With DFT-r2SCAN, we obtain for tetragonal Ti₂Mo₂Ni intermetallic (space group I4/mmm) (remark: metallic, and in good metals electrons carry most of the heat) a B/G ratio of 2.21, a P-wave velocity VP of 6.34 km s⁻¹, a shear wave velocity of 3.37 km s⁻¹, an average elastic wave velocity vm of 3.77 km s⁻¹, a Debye temperature of 457 K and a minimum lattice contribution to the thermal conductivity of 1.2 W/m-K.
Calculations on monoclinic NaCu₂F₆ (sodium copper fluoride) (space group C2/m) with DFT-r2SCAN yield a magnetic moment per atom of 0.33 Bohr magnetons per atom.